Simulation summary

Within r2SCAN+rVV10, amorphous 69.8ZnO–26GeO$_{2}$–4.2Ga$_{2}$O$_{3}$ (mol%) (remark: a learned potential made the glass) is found to have an optical dielectric constant of 3.63 and a static dielectric constant κ of 11.2.

a-Ge$_{34}$Sb$_{34}$Se$_{32}$ was studied in r2SCAN+rVV10 (remark: a learned potential made the glass), where its optical dielectric constant equals 20.1 and its static dielectric constant κ equals 37.1.

amorphous Sn60Al40 oxide was studied in r2SCAN+rVV10 (remark: a learned potential made the glass), where its optical dielectric constant equals 3.77 and its static dielectric constant κ equals 12.3.

Within r2SCAN+rVV10, amorphous 80HfO$_{2}$–20TiO$_{2}$ (mol%) (remark: a learned potential made the glass) is found to have an optical dielectric constant of 4.60 and a static dielectric constant κ of 22.4.

amorphous 56.3SiO$_{2}$–14.9Al$_{2}$O$_{3}$–28.7BaO (mol%) was studied in r2SCAN+rVV10 (remark: a learned potential made the glass), where its optical dielectric constant equals 2.61 and its static dielectric constant κ equals 8.10.

amorphous 47.7Li$_{2}$O–52.3B$_{2}$O$_{3}$ (mol%) was studied in r2SCAN+rVV10 (remark: a learned potential made the glass), where its optical dielectric constant equals 2.40 and its static dielectric constant κ equals 6.80.

amorphous 25La$_{2}$O$_{3}$–38.7ZrO$_{2}$–36.2TiO$_{2}$ (mol%) was studied in r2SCAN+rVV10 (remark: a learned potential made the glass), where its optical dielectric constant equals 4.65 and its static dielectric constant κ equals 27.9.

a-Sb$_{34}$As$_{20}$Se$_{46}$ was studied in r2SCAN+rVV10 (remark: a learned potential made the glass), where its optical dielectric constant equals 12.1 and its static dielectric constant κ equals 27.3.

Within r2SCAN+rVV10, amorphous Ti79Pb21 oxide (remark: a learned potential made the glass) is found to have an optical dielectric constant of 5.35 and a static dielectric constant κ of 32.4.

Within r2SCAN+rVV10, amorphous 69.5ZrO$_{2}$–23.5TiO$_{2}$–7Ta$_{2}$O$_{5}$ (mol%) (remark: a learned potential made the glass) is found to have an optical dielectric constant of 4.92 and a static dielectric constant κ of 25.6.

amorphous 83TiO$_{2}$–17Al$_{2}$O$_{3}$ (mol%) was studied in r2SCAN+rVV10 (remark: a learned potential made the glass), where its optical dielectric constant equals 4.75 and its static dielectric constant κ equals 22.1.

Within r2SCAN+rVV10, amorphous 57.1SiO$_{2}$–33BaO–9.9B$_{2}$O$_{3}$ (mol%) (remark: a learned potential made the glass) is found to have an optical dielectric constant of 2.56 and a static dielectric constant κ of 7.71.

Within r2SCAN+rVV10, a-Hf$_{0.59}$La$_{0.32}$Sr$_{0.09}$O$_{1.065}$N$_{0.457}$ (remark: a learned potential made the glass) is found to have an optical dielectric constant of 4.92 and a static dielectric constant κ of 22.5.

Within r2SCAN+rVV10, amorphous 48.1In$_{2}$O$_{3}$–51.9ZnO (mol%) (remark: a learned potential made the glass) is found to have an optical dielectric constant of 4.54 and a static dielectric constant κ of 16.0.

Within r2SCAN+rVV10, a-Sb$_{27}$Ge$_{8}$Se$_{57}$Te$_{8}$ (remark: a learned potential made the glass) is found to have an optical dielectric constant of 9.94 and a static dielectric constant κ of 21.8.

amorphous 36.1Al$_{2}$O$_{3}$–49GeO$_{2}$–15SrO (mol%) was studied in r2SCAN+rVV10 (remark: a learned potential made the glass), where its optical dielectric constant equals 2.91 and its static dielectric constant κ equals 9.31.

amorphous Ge45As6Se49 was studied in r2SCAN+rVV10 (remark: a learned potential made the glass), where its optical dielectric constant equals 11.1 and its static dielectric constant κ equals 18.7.

Within r2SCAN+rVV10, amorphous 47.9CaO–19.8Al$_{2}$O$_{3}$–32.3SiO$_{2}$ (mol%) (remark: a learned potential made the glass) is found to have an optical dielectric constant of 2.74 and a static dielectric constant κ of 9.21.

amorphous Si32As24Se44 was studied in r2SCAN+rVV10 (remark: a learned potential made the glass), where its optical dielectric constant equals 6.26 and its static dielectric constant κ equals 7.99.

Within r2SCAN+rVV10, amorphous B47N41H12 at 2.816 g/cm³ (remark: a learned potential made the glass; the glass is under strong stress) is found to have an optical dielectric constant of 5.13 and a static dielectric constant κ of 8.86.

amorphous 87.6ZnO–12.4Ga$_{2}$O$_{3}$ (mol%) was studied in r2SCAN+rVV10 (remark: a learned potential made the glass), where its optical dielectric constant equals 4.03 and its static dielectric constant κ equals 12.5.

a-Hf$_{0.71}$Al$_{0.29}$O$_{1.59}$N$_{0.177}$ was studied in r2SCAN+rVV10 (remark: a learned potential made the glass), where its optical dielectric constant equals 4.37 and its static dielectric constant κ equals 17.9.

Within r2SCAN+rVV10, amorphous Ta60Zr40 oxide (remark: a learned potential made the glass) is found to have an optical dielectric constant of 4.45 and a static dielectric constant κ of 19.5.

a-Si$_{0.72}$Y$_{0.28}$O$_{1.284}$N$_{0.384}$ was studied in r2SCAN+rVV10 (remark: a learned potential made the glass), where its optical dielectric constant equals 3.11 and its static dielectric constant κ equals 9.40.

Within r2SCAN+rVV10, amorphous Si87Mg13 oxynitride with 66% N (remark: a learned potential made the glass) is found to have an optical dielectric constant of 3.44 and a static dielectric constant κ of 7.87.

Within r2SCAN+rVV10, a-Sb$_{34}$P$_{14}$Te$_{52}$ (remark: a learned potential made the glass) is found to have an optical dielectric constant of 20.0 and a static dielectric constant κ of 57.1.

amorphous 85.7TiO$_{2}$–14.3La$_{2}$O$_{3}$ (mol%) was studied in r2SCAN+rVV10 (remark: a learned potential made the glass), where its optical dielectric constant equals 5.00 and its static dielectric constant κ equals 27.4.

Within r2SCAN+rVV10, amorphous 45.9Ta$_{2}$O$_{5}$–27.5La$_{2}$O$_{3}$–10.1Nb$_{2}$O$_{5}$–16.5TiO$_{2}$ (mol%) (remark: a learned potential made the glass) is found to have an optical dielectric constant of 4.36 and a static dielectric constant κ of 23.0.

amorphous Zr45Hf34Y21 oxynitride with 8% N was studied in r2SCAN+rVV10 (remark: a learned potential made the glass), where its optical dielectric constant equals 4.64 and its static dielectric constant κ equals 23.1.

amorphous B48N39C13 at 3.109 g/cm³ was studied in r2SCAN+rVV10 (remark: a learned potential made the glass; the glass is under strong stress), where its optical dielectric constant equals 5.86 and its static dielectric constant κ equals 10.8.

Within r2SCAN+rVV10, a-Ge$_{32}$Te$_{35}$S$_{33}$ (remark: a learned potential made the glass) is found to have an optical dielectric constant of 9.88 and a static dielectric constant κ of 16.8.

Within r2SCAN+rVV10, a-SiO$_{1.106}$N$_{0.596}$ (remark: a learned potential made the glass) is found to have an optical dielectric constant of 2.81 and a static dielectric constant κ of 5.61.